Compound, Symmetry, Theory, Average Bader volume per Ni atom [Å3], Average Bader volume per Zr atom [Å3], Average Bader volume per Br atom [Å3]
nickel zirconium bromide NiZr6Br15, Im-3m, r2SCAN+rVV10, 22.6, 13.9, 33.5